First-principles data

Task: estimate the B2GP-PLYP-D3(BJ)//ωB97X-D3(BJ) result for dissociative electron attachment to gas-phase Ga(SH) giving SH⁻ and Ga (remark: not checked against measurements).
Answer: thermochemical reaction threshold ΔE(0 K) 1.38 eV

Q: What does ωB97M-V/SMD//B3LYP-D4 give for HO₂⁻-induced Al–O scission in Al(OH)₂(H₂O)-OAl(OH)₂(H₂O) (a cluster mimicking Al₂O₃) in aqueous medium via a pathway that preserves the reagent's O–O bond (plus 3 explicit H2O, etchant conc. 1 M, route beginning with attachment of the incoming group to the metal) (remark: this method missed its lab check; includes the metal's uptake of water; the metal may hold too few waters; forms with a further bridge, which can be much lower, were left out)?
A: The ΔGPC relative to isolated reactants (T = 25 °C) is -32.8 kJ/mol.

Task: estimate the PBEsol + Boltzmann transport result for HfCo₂Si₂ (I4/mmm, No. 139) (remark: the same calculation in r2SCAN missed its lab check).
Answer: electrical resistivity due to phonon scattering at 295 K, current along a 18.5 μΩ·cm, ρph along the c axis at 295 K 7.56 μΩ·cm and phonon-limited electrical resistivity at 295 K, averaged over directions 12.5 μΩ·cm

Task: estimate the DFT-HSE06 result for a vacancy of Hf in monoclinic HfO2 (P21/c) (charge -1, spin 1/2, about C1 symmetry, nucleus: O with 1 O at 1.32 Å and 2 Hf at 2.17 to 2.36 Å, 1.32 Å from the atom with the most spin) (remark: the state is in doubt).
Answer: isotropic ¹⁷O HFCC -32.3 MHz, ¹⁷O axial hyperfine parameter b with A∥ = a + 2b -55.4 MHz, nuclear quadrupole coupling constant of ¹⁷O -14.0 MHz, asymmetry parameter of the electric-field-gradient (EFG) tensor 0.53, spin density integrated over the atom's Voronoi cell 0.307 electrons and s-orbital spin population in the atom's PAW sphere 0.006 electrons

Q: What does PBE0-D3(BJ)//ωB97X-D3(BJ) give for gaseous Pt(O2CH) (name: (formato)platinum) (remark: not checked against measurements)?
A: The adiabatic ionization energy (AIE) is 8.53 eV, the EA_vert is 1.62 eV, the adiabatic electron affinity EA_ad (anion undergoes rearrangement) is 2.24 eV and the vertical detachment energy of the rearranged anion is 2.67 eV.

Task: estimate the r2SCAN+rVV10 result for MoOCl4 adsorbed on OH-passivated 4H-SiC(0001) (one Si–OH bond per topmost Si) (A = 0.98 nm² per cell) (remark: not checked against measurements; an electron probably moves on adsorption; on the hexagonally stacked one of this polytype's two terraces).
Answer: molecular E_ads, negative for exothermic adsorption -0.58 eV

Q: What does r2SCAN+rVV10 give for a short-circuited capacitor of tetragonal P4mm PbTiO₃(001) with Ir-terminated IrAl(001) electrodes (17 cation planes thick, ending in TiO2, CsCl-type IrAl strained to fit the film, abrupt single-domain model, at the interface that the polarization points away from) (remark: not checked against measurements; the electrode is strained by up to 8.3%)?
A: The vertical distance between the outermost film cations and the electrode's surface plane is 2.32 Å, the interface-plane rumpling on the electrode side is 0.00 Å, the Bader charge per unit area of the electrode half nearer the interface is 2.02 e/nm², the mean Bader charge on the outermost oxygen atoms of the film is -1.13 e and the signed distance from the film's outermost cation plane to its outermost oxygen atom (outward positive) is 0.26 Å.

Task: estimate the vdW-DF2 result for AlCl₃ on clean Co(0001) (undissociated, 1.19 molecules/nm²) (remark: at best metastable, as a reacted form is lower in r2SCAN+rVV10).
Answer: shortest bond from adsorbate Al to surface Co 2.40 Å

Q: What does DFT-HSE06 give for a defect pair of an interstitial fluorine atom and an interstitial hydrogen atom in baddeleyite (ZrO₂) (charge -1, spin 1/2, about C1 symmetry, nucleus: Zr with 7 O at 2.06 to 2.28 Å, 3.34 Å from the atom with the most spin) (remark: hardly checked against measurements for such a metal; this charge is never the stable one; the orbital term is left out, and may be large; the isotropic part lacks core polarization)?
A: The ⁹¹Zr anisotropic hyperfine coupling constant b (A∥ = a + 2b) is -1.13 MHz.

Q: What does harmonic transition-state theory on rev-vdW-DF2 give for the CH₂CCHCH + O → CHCHCCH + OH reaction with all species adsorbed on Ru(101̄5) (remark: this method missed its lab check on barriers)?
A: The log10 of the forward rate constant in s⁻¹ at 200 °C, per site at unit coverages is 0.2, the log10 of the forward rate constant in s⁻¹ at 300 °C, per site at unit coverages is 2.4, the log10 of the forward rate constant in s⁻¹ at 400 °C, per site at unit coverages is 4.0 and the log10 of the reverse rate constant in s⁻¹ at 300 °C, per site at unit coverages is 2.6.

Task: estimate the scalar-relativistic ωB97M-V result for a pair of neutral B and Sr atoms in vacuum (zero of energy at infinitely separated atoms, lowest electronic state obtained) (remark: not checked against measurements).
Answer: two-body interaction energy at 0.125 Å separation 8974.7 eV, two-body interaction energy at 0.15 Å separation 6477.0 eV, two-body interaction energy at 0.2 Å separation 3746.9 eV, two-body interaction energy at 0.25 Å separation 2419.5 eV, two-body interaction energy at 0.3 Å separation 1665.8 eV and two-body interaction energy at 0.35 Å separation 1164.6 eV

Q: What does rev-vdW-DF2 give for the reaction Al(CH3)3* + CuCl* → Al(CH3)3Cl* + Cu* on Cu(111) (remark: this method puts whole depositions too far uphill)?
A: The surface reaction energy ΔE, each adsorbate in its own cell is 0.22 eV.

Task: estimate the DD-RSH-CAM result for tungsten-site magnesium in 2H-WS₂.
Answer: maximum stable charge state, q_max 0.00 e and minimum stable charge q_min -2 e

Q: What does r2SCAN+SOC give for Rh2B (Pnma) (r2SCAN structure, axes b < a < c)?
A: The ρ₀λ product along a (constant mean free path approximation) is 12.6 ×10⁻¹⁶ Ω m², the resistivity–mean free path product for transport along b, constant-λ approximation is 11.3 ×10⁻¹⁶ Ω m², the product of bulk resistivity and electron mean free path for current along c, with constant mean free path is 16.9 ×10⁻¹⁶ Ω m² and the ρλ product (constant mean free path, from the direction-averaged conductivity) is 13.2 ×10⁻¹⁶ Ω m².

Q: What does a collision-limit estimate on ωB97M(2)//PBE0-D3(BJ) give for the gas-phase reaction Sr(dmap)2 → Sr(dmap) + dmap (dmap: 1-dimethylamino-2-propoxo) (remark: not checked against measurements)?
A: The common logarithm of an upper bound on the high-pressure-limit rate constant in s⁻¹ at 200 °C is -26.3, the common logarithm of an upper bound on the high-pressure-limit rate constant in s⁻¹ at 300 °C is -17.9 and the common logarithm of an upper bound on the high-pressure-limit rate constant in s⁻¹ at 400 °C is -12.1.

Q: What does transition-state theory on optB88-vdW//r2SCAN+rVV10 give for MoCl5 adsorbed on a full inhibitor layer of dichlorodimethylsilane (bound by SiMe2Cl2 + H* → SiC2H6Cl* + HCl; 2.8 per nm²) on amorphous SiO₂ surface with an OH density of 4.1 nm⁻² (A = 1.45 nm² per cell) (remark: not checked against measurements; one patch of a glass that a learned potential made; the slab has a lower form; with estimated vibrations)?
A: The log10 k_des (k_des in s⁻¹) for desorption of the intact molecule at 250 °C is 11.3, the log10 k_des (k_des in s⁻¹) for desorption of the intact molecule at 400 °C is 12.5 and the log10 k_des (k_des in s⁻¹) for desorption of the intact molecule at 550 °C is 13.2.

Task: estimate the a collision-limit estimate on ωB97M(2)//PBE0-D3(BJ) result for the gas-phase reaction PMe2(SiMe3) → PMe2 + SiMe3 (remark: not checked against measurements).
Answer: common logarithm of an upper bound on the high-pressure-limit rate constant in s⁻¹ at 200 °C -14.4, common logarithm of an upper bound on the high-pressure-limit rate constant in s⁻¹ at 300 °C -8.5 and common logarithm of an upper bound on the high-pressure-limit rate constant in s⁻¹ at 400 °C -4.5

Task: estimate the r2SCAN on rescaled RPBE geometries result for N migration by the interstitial mechanism in Ni (Fm-3m) (ferromagnetic) (remark: the same calculation in RPBE missed its lab check on diffusivities; this functional tends to overestimate metals' moments).
Answer: Em (3D diffusion, without ZPE) 1.32 eV and ZPE-corrected 3D migration barrier (ZPE from RPBE) 1.30 eV

Task: estimate the transition-state theory on optB88-vdW//r2SCAN+rVV10 result for HfCl4 adsorbed on a full inhibitor layer of isopropanol (bound by iPrOH → C3H7O* + ½ H2; 4.0 per nm²), less one molecule per cell, on W(110) (clean surface) (surface cell area 1.48 nm², p = 10 Pa) (remark: not checked against measurements; with estimated vibrations).
Answer: common logarithm of the fraction of sites occupied by the intact molecule at equilibrium at 250 °C, disregarding reactions -9.0

Task: estimate the r2SCAN+rVV10 result for one Na atom on free-standing monolayer 1H-WSe2 with one W vacancy (where it lands from above) (remark: this method missed its lab check).
Answer: z − z_mid, with z_mid the mid-plane of the sheet 3.57 Å

Q: What does PBEsol (partly with r2SCAN force constants) + T-matrix and Boltzmann transport give for Cl on O's site in MgO (Fm-3m) (charge +1, no free-carrier scattering, 1e20 defects/cm³) (remark: the same calculation in r2SCAN missed its lab check on dopants that give free carriers; the defect's scattering is probably a little low)?
A: The mode-averaged phonon-defect scattering rate at ν = 2 THz is 0.13 ns⁻¹, the mode-averaged phonon-defect scattering rate at ν = 3 THz is 0.77 ns⁻¹, the mode-averaged phonon-defect scattering rate at ν = 4 THz is 3.1 ns⁻¹, the mode-averaged phonon-defect scattering rate at ν = 6 THz is 47 ns⁻¹, the mode-averaged phonon-defect scattering rate at ν = 8 THz is 150 ns⁻¹ and the mode-averaged phonon-defect scattering rate at ν = 12 THz is 190 ns⁻¹.

Task: estimate the r2SCAN molecular dynamics result for one impact of a neutral 25 eV Ar atom on adsorbate-free Mo(110) (incident along the normal, aimed at a point 0.1 Å from the middle of the widest gap between the top atoms, on a line that passes 1.56 Å from Mo at the top and 1.72 Å from Mo at the top, slab at 0 K, at the moment of the greatest force on the projectile) (remark: one trajectory, not a mean).
Answer: total force on the impinging particle 20.0 eV/Å, projectile distance to the closest molybdenum atom 1.80 Å, vertical distance of the projectile below the host's top atom (negative above it) -0.70 Å and instantaneous projectile kinetic energy 9.79 eV

Task: estimate the transition-state theory on rev-vdW-DF2//r2SCAN+rVV10 result for the reaction [C4H9S]* + Zr(NMe2)4 → NMe2* + [C4H9S]Zr(NMe2)3 (Zr(NMe2)4 = tetrakis(dimethylamido)zirconium) at a full inhibitor layer of butanethiol (bound by BuSH → C4H9S* + ½ H2; 5.6 per nm²), less one molecule per cell, on clean TiN(100) (surface cell area 1.78 nm², p = 10 Pa) (remark: not checked against measurements; a higher saddle may lie on the way; from a constrained structure, not a true saddle; its electronic state is in doubt; other bonds change too; the reference layer relaxed to a lower form; with estimated vibrations).
Answer: log₁₀ of the net reaction rate per surface site (s⁻¹) at 150 °C, side reactions ignored -43.1, log₁₀ of the net reaction rate per surface site (s⁻¹) at 250 °C, side reactions ignored -36.3 and log₁₀ of the net reaction rate per surface site (s⁻¹) at 350 °C, side reactions ignored -31.7

Task: estimate the r2SCAN-D4//PBE0-D3(BJ) result for the gas-phase reaction MoOF3 → MoF3 + O (remark: not checked against measurements).
Answer: enthalpy of bond dissociation at 298 K 609.2 kJ/mol

Q: What does HSE06 on r2SCAN geometries give for a Ga atom (bonded to 4 O; 3.42 Å from the defect) at an O vacancy (charge 0; the missing O was bonded to 2 In and 1 Ga; nearest metals Ga at 1.9 Å, In at 1.9 Å, In at 2.4 Å, Zn at 3.3 Å and Zn at 3.4 Å) in amorphous InGaZnO4 of low density (4.75 g/cm³) (remark: such values missed their lab check; a learned potential made the glass; the structure isn't a minimum in HSE06; the sign means little, as η is near 1)?
A: The ⁷¹Ga QCC (C_Q) is 12.5 MHz.

Q: What does LAK on r2SCAN geometries give for an In atom (bonded to 6 O; 3.83 Å from the defect) at interstitial H (charge -1; as H on metal; nearest metals In at 1.9 Å, In at 1.9 Å, Ga at 2.8 Å, Ga at 2.9 Å and In at 3.2 Å) in amorphous In-Ga-Zn oxide (In:Ga:Zn = 4:2:3) (remark: such values missed their lab check, which had only other elements; a learned potential made the glass; usually not the lowest form at this charge)?
A: The C_Q (e²qQ/h) of ¹¹⁵In is -99 MHz.

Task: estimate the scalar-relativistic LDA result for a pair of neutral Se and W atoms in vacuum (lowest unrestricted SCF solution located) (remark: unlike r2SCAN's).
Answer: number of excess majority-spin electrons at a distance of 2 Å 2 and number of excess majority-spin electrons at a distance of 2.2 Å 2

Q: What does r2SCAN+rVV10 give for the etch step (*Si)2(*SiF)CF + F2(g) → (*Si)(*SiF)CF2 + *SiF (F2 breaking the C-Si back bond; C in place of the reacting Si atom) on Si(100)-2×1 with the dangling bond of every dimer atom saturated by one F (simulation cell of 1.18 nm²) (remark: its k-points omit Γ, so the gap may be too wide)?
A: The vacuum-aligned HOMO level of the starting slab is -6.77 eV, the pre-reaction lowest unoccupied energy level of the slab with respect to vacuum is -5.40 eV, the E_HOMO − E_vac of the slab (after the step, any gaseous product desorbed) is -6.87 eV and the lowest unoccupied energy level of the slab relative to vacuum after the reaction step and removal of any gaseous product is -5.29 eV.

Q: What does DFT-r2SCAN give for diffusion of the Ru self-interstitial along the coincidence interface of RuAl(110) with Ti(0001) (10:18 interface supercell, azimuthal rotation 5.3°, misfit strain of -2.2% and -4.2% taken up by Ti) (remark: this method missed its lab check; an idealized interface)?
A: The point-defect segregation energy from bulk RuAl (negative if exothermic) is -4.32 eV.

Q: What does optB86b-vdW on r2SCAN geometries give for vacancy-mediated migration of nickel in RuAl (Pm3̄m, No. 221) (on the Ru sublattice, in a pair with one Ru vacancy) (remark: not checked against measurements)?
A: The solute–vacancy binding enthalpy at 0 K (positive when the pair is bound) is 0.11 eV.

Task: estimate the optB88-vdW on rev-vdW-DF2 geometries result for an ordered monolayer of the thiol C12H10S (R-SH → RS* + ½ H2, R = biphenyl-4-yl) on adsorbate-free Au(111) surface (remark: not checked against measurements; without the metal adatoms that real thiolates bind; without the herringbone reconstruction; a small difference, which magnifies errors).
Answer: energy change per molecule added on taking the packing density from 3.43 to 3.92 per nm² (negative if energy is released) -0.6 eV and energy change per molecule added on taking the packing density from 3.92 to 4.58 per nm² (negative if energy is released) -0.7 eV

Q: What does PBE0-D3(BJ)//ωB97X-D3(BJ) give for gaseous MoF2⁺ (quartet, cation of: molybdenum difluoride)?
A: The electronic spin-state splitting E_doublet − E_quartet is 0.42 eV.